DFT results

LaPrB2O6 [P21/m] by HSE06 hybrid DFT -> E_form -3.17 eV per atom
WSc2B6 [R-3m] by r2SCAN meta-GGA -> E_form -0.86 eV per atom
Ta3IrO9 [P6322] by r2SCAN meta-GGA -> E_form -2.44 eV per atom
Ba2NbO4 [P4/mmm] by r2SCAN meta-GGA -> E_form -3.02 eV per atom
In2AgNaSe4 [P2/c] by r2SCAN+rVV10 -> E_form -0.74 eV per atom
Sr2WO5 [Pna21] by r2SCAN+U -> E_form -2.93 eV per atom
LuNi2Cd [Fm-3m] by r2SCAN meta-GGA -> E_form -0.22 eV per atom
Al6Mn6Si5 [I4/mmm] by r2SCAN+rVV10 -> E_form -0.30 eV per atom
Lu3Au3Sb4 [I-43d] by r2SCAN+rVV10 -> E_form -0.80 eV per atom
WAlO4 [Cmmm] by r2SCAN+U -> E_form -2.66 eV per atom
RbB4N4 [P-6m2] by r2SCAN+rVV10 -> E_form -1.24 eV per atom
Sn12Ga3K3Ge8 [Pm-3n] by r2SCAN meta-GGA -> E_form -0.14 eV per atom